- NbWMo2 in P4/mmm: OFR2 cell volume per atom 16.0 Å3/atom
- Sc<sub>2</sub>InYN<sub>4</sub> in P2/m: r2SCAN meta-GGA cell volume per atom 12.6 Å3/atom
- La<sub>4</sub>CuIn<sub>3</sub> in Pmm2, under uniaxial strain of +0.5% in the [010] direction: HSE06 hybrid DFT cell volume per atom 31.4 Å3/atom
- TlHI2 in I4/mcm: TPSS cell volume per atom 34.7 Å3/atom